First-principles data

According to DD-RSH-CAM, a B dopant on a N site in InAl7N8 (Cm, #8) (ordered compound, not a random alloy, Wyckoff site 2a, 4 × Al at d_avg = 1.94 Å) has a highest thermodynamically stable charge state of 6 e.
According to DD-RSH-CAM, an interstitial Pt atom in InAl3As4 (P-43m, #215) (ordered alloy) (remark: a lower state may be missing; this method missed its lab check) has a highest thermodynamically stable charge state of 1 e.
At the r²SCAN with HSE06 band edges level, an Ir dopant on a Pb site in PZT 50/50 (Pb2ZrTiO6) (R3m, #160) (substitutional site 3a, coordination number 9 with O ligands, mean bond length at the site 2.77 Å) (remark: a lower state may be missing; a further charge may be stable) shows a highest thermodynamically stable charge state of 4 e and a lower end of the stable charge-state range of -1 e.
According to DD-RSH-CAM, a Hf dopant on an Al site in GaAl3P4 (P-43m, #215) (ordered alloy) (remark: a further charge may be stable; this method missed its lab check) has a highest thermodynamically stable charge state of 1 e and a lower end of the stable charge-state range of 0.00 e.
According to HSE, a Pt dopant on a Bi site in rhombohedral bismuth(III) telluride (R-3m, #166) (remark: a further charge may be stable; this method missed its lab check) has a highest thermodynamically stable charge state of 1 e and a lower end of the stable charge-state range of -1 e.
According to r²SCAN with HSE06 band edges, interstitial Mn in tetragonal BaTiO3 (P4mm) (remark: the perfect host is probably unstable at 0 K; a lower state may be missing; a further charge may be stable) has a highest thermodynamically stable charge state of 3 e and a lower end of the stable charge-state range of 1 e.
At the r²SCAN+rVV10 with HSE06 band edges level, a B dopant on a S site in 1T-hafnium disulphide (remark: a further charge may be stable) shows a highest thermodynamically stable charge state of 5 e.
At the HSE level, a Br dopant on a Se site in orthorhombic antimony triselenide (4c site, 3-fold coordinated by antimony, average site–Sb distance 2.76 Å) (remark: a lower state may be missing; this method missed its lab check) shows a highest thermodynamically stable charge state of 1 e and a lower end of the stable charge-state range of -1 e.